DFT results

At the r2SCAN meta-GGA level, Ag3MgF6(010) surface (P21/c) (top layer half a layer of F, then half a layer of F, Ag, F, AgMg, F, Ag, 2 F, 2 F and Ag) shows an out-of-plane displacement of outer fluorine atoms (positive away from the slab centre) of -0.36 Å.
At the r2SCAN meta-GGA level, the (100) surface of kravtsovite (PdAg2S) (top layer Ag, then PdS) shows a work function φ of 3.50 eV.
At the r2SCAN meta-GGA level, Zr4CN(011) surface (Imma) (top layer half a layer of N, then 4 Zr) shows a surface energy of 1.88 J/m2.
At the r2SCAN meta-GGA level, Ag4P2S7(11-1) surface (C2/c) (top layer Ag, then S, from the bulk band edges) shows an EA of 3.35 eV.
At the r2SCAN meta-GGA level, Hf and Ti on each other's sites in HfTiO4 (I41/a) (charge: 0) shows a defect formation energy E_form of a closely spaced antisite pair of 1.01 eV.
At the r²SCAN with HSE06 band edges level, Ce on In's site in ZnInGaO4 (R3m) (in the growth that favours it most) (remark: further charges may be stable) shows a defect formation energy ΔH_D,q (q = +1, E_F = E_V) of -1.80 eV.
According to r2SCAN meta-GGA, Sc3As2(101) surface (Pnma) (top layer Sc, then Sc and ScAs2) has a surface energy of 1.25 J/m2.
At the r2SCAN meta-GGA level, SrCu2Sb2(100) surface (P4/nmm) (top layer SrCu2Sb2, then SrCu2Sb2) shows a work function φ of 4.08 eV.